When ferroelectric LiTaO3 (R3c) (+4.5% biaxial strain in the (0001) plane, other dimensions held) is calculated with r²SCAN, the mean NN distance is 1.988 Å, the min. O–1NN distance is 1.924 Å and the distance from oxygen to the furthest atom in its first coordination sphere is 2.285 Å.
We ran r²SCAN+rVV10 on MgCd2Zn2O5 (R3m) and found that its formation energy from the elements is -1.7 eV per atom.
When Rh₁₀NiPt (I4/mmm, #139) is calculated with GGA-PBEsol, the alloy formation enthalpy from the P4/mmm parent compounds Rh₅Pt and Rh₅Ni is -4.316 meV atom⁻¹, the polycrystalline Poisson's ratio ν (Hill average) is 0.271, the speed of sound (longitudinal, polycrystalline) is 6.115 km/s, the polycrystalline transverse sound velocity is 3.429 km/s and the elastic-constant Debye temperature T_D is 478.2 K.
We ran GGA-PBEsol on Fe₇Mn (Im-3m, #229) (remark: without LO-TO splitting) and found that its top zone-centre optical mode is 340 cm-1.
We ran HSE on In3Ga2P4Sb (R3m) and found that its atomic volume is 25 Å³/atom.
When ordered Sc₀.₇₅Al₀.₂₅N (R-3m, #166) (under biaxial strain of +2% in the (0001) plane, other dimensions fixed) is calculated with vdW-DF-cx, the theoretical direct gap E_g,dir is 1.499 eV.
We ran HSE06@PBE on K₄CdP₂ (R-3m, #166) and found that its theoretical band-gap energy is 1.5 eV.
When Ir3PtAl4 (P4/mmm) is calculated with MS1, the D(E) averaged from about 0.2 eV below to about 0.2 eV above E_F is 0.191 states/eV per atom.
When Zn₂ScSn (P4/mmm, #123) is calculated with DFT-LDA, the D(E) averaged from about 0.2 eV below to about 0.2 eV above E_F is 0.287 states/eV per atom and the mean Fermi speed is 8.143 10⁵ m/s.
We ran PBE0 on RuPSe (P2₁/c, #14) and found that its theoretical band-gap energy is 1.5 eV.
We ran HSEsol+SOC on 1T-SiTe₂ (fixed AsTe₂ cell) and found that its theoretical band-gap energy is 0.0 eV.
We ran HSE on Ag₄PbSiS₆ (Cm, #8) and found that its theoretical band-gap energy is 0.9 eV.